crystal, symmetry, case, functional, remark, result, observed
PbSnTe2, R3m, -2.4% uniaxial strain along [1-100], r2SCAN meta-GGA, -, V/N 35.1 A^3/atom, -
WSe3, Pbcm, -, PET-OMAD-S (machine-learned potential), -, frequency of the highest optical mode at Γ in the computed cell 346.9 cm^-1, -
Mg2HgZnTeS3, Cm, -, r2SCAN meta-GGA, -, calculated band gap Eg 1.75 eV, -
CdY3N, Pmmm, -, r2SCAN meta-GGA, without LO-TO splitting, ω_max(Γ) 401 cm^-1, -
BSi2As, I-42d, "(001) biaxial strain, ε = +0.75%", MACE-MPA-0 (machine-learned potential), -, energy difference ΔE with respect to the unstrained lattice 0.610 meV atom⁻¹; average in-plane stress (tensile positive) 0.799 GPa, -
Mg2BeZnS4, R3m, -, r2SCAN0, -, calculated band gap Eg 5.02 eV, -
Pd4CuSi3, P4/mmm, -, r2SCAN meta-GGA, -, ΔEf -0.27 eV atom⁻¹, -
TiMoSSe3, P3m1, -, DFT-LDA, -, density of states within about 0.2 eV of the Fermi energy 0.331 states/eV per atom, -
L12 TiAl3, Pm-3m, -0.5% biaxial strain in the (001) plane, DFT-LDA, -, calculated band gap Eg 0.00 eV, "unstrained TiAl3 (phase not stated): band gap = 0 eV (metallic, no gap)"
VPd2Pt, P4/mmm, "(100) biaxial strain, ε = -1.6%", HSE06 hybrid DFT, -, calculated band gap Eg 0.00 eV, -
Ag4Al3, Immm, "(001) biaxial strain, ε = +1%", DFT (PBEsol), -, softest optical mode frequency at q = 0 (negative if unstable) 52.90 cm^-1, -
Cu4Ni2Sn3Sb3, R32, -, PBEsol+DMFT, -, largest persistent d-electron local moment in the paramagnet 0.048 μB; largest instantaneous d-electron local moment 0.944 μB; quasiparticle mass renormalisation 1.074, -
TlGa3Al2Sb6, P3m1, -, SevenNet-0 (machine-learned potential), -, shear modulus (VRH average) 13.47 GPa; Hill-averaged Young's modulus 36.54 GPa; C11 59.80 GPa; C12 33.85 GPa; C13 31.65 GPa; C33 68.92 GPa, -
Hf3Nb5Ru4, I4/mmm, under uniaxial strain of -1% in the [001] direction, r2SCAN meta-GGA, -, V/N 17.2 A^3/atom, -
ScZr4, I4/m, -, PET-OMat-S (machine-learned potential), -, ΔEf 0.03 eV atom⁻¹, -
In4AlN4Sb, R3m, -, HSE06 hybrid DFT, -, density of states within about 0.2 eV of the Fermi energy 0.086 states/eV per atom, -
Lu4S4TeSe, C2/m, -, r2SCAN+rVV10, -, calculated band gap Eg 2.12 eV, -
MgCdO2, Pmmn, -, DFT (PBEsol), -, bulk modulus B0 149 GPa, -
Ac2O3, P-3m1, at a pressure of 16 GPa, r2SCAN meta-GGA, -, softest optical mode frequency at q = 0 (negative if unstable) 95.89 cm^-1, -
TlNaTeBr4Cl2, C2, -, r2SCAN meta-GGA, doubtful, electron effective mass 1.00 m0, -
TiTaNbAl, F-43m, in the unit cell of TiTaMoAl, SCAN, -, calculated band gap Eg 0.00 eV, -
In2Ga2S3Se, R3m, "(0001) biaxial strain, ε = +2%", SevenNet-0+D3(BJ) (machine-learned potential), -, V/N 25.6 A^3/atom, -
RbBiS2, R-3m, -, WC, -, V/N 28.0 A^3/atom, -
TaZr2Se6, P-3m1, -, r2SCAN+D3(BJ), -, ΔEf -1.32 eV atom⁻¹, -